DFT results

We ran r²SCAN on HSE06 geometries on Sc substituting for Hf in ferroelectric orthorhombic hafnium oxide (charge 0, spin 1/2, about C1 symmetry, nucleus: Hf with 7 O at 2.03 to 2.25 Å, 2.25 Å from the atom with the most spin) (remark: a lower, rearranged state exists; the electron may be partly the host's own; the isotropic part lacks core polarization) and found that its isotropic ¹⁷⁷Hf hyperfine coupling a is -14.5 MHz and its axial ¹⁷⁷Hf hyperfine coupling b (A∥ = a + 2b) is -0.60 MHz.
We ran PBEsol on HSE06 geometries on Sb on Hf's site in HfSiO4 (I41/amd) (charge -2, spin 1/2, about D2d symmetry, nucleus: Hf with 8 O at 2.03 to 2.39 Å, 3.64 Å from the atom with the most spin, mean of 4 alike) (remark: this charge is never the stable one; the isotropic part lacks core polarization) and found that its isotropic ¹⁷⁷Hf hyperfine coupling a is -4.72 MHz and its axial ¹⁷⁷Hf hyperfine coupling b (A∥ = a + 2b) is -0.91 MHz.
We ran DFT-HSE06 on the complex formed by Ta substituting for Hf and Mg substituting for Hf in ordered Hf0.5Zr0.5O2 (Pc) (polar orthorhombic phase, Hf and Zr in alternate (001) planes, charge -2, spin 1/2, about C1 symmetry, nucleus: Hf with 7 O at 2.04 to 2.27 Å, 3.8 Å from the atom with the most spin) (remark: hardly checked against measurements for such a metal; the isotropic part lacks core polarization) and found that its isotropic ¹⁷⁷Hf hyperfine coupling a is 2.10 MHz and its axial ¹⁷⁷Hf hyperfine coupling b (A∥ = a + 2b) is 0.34 MHz.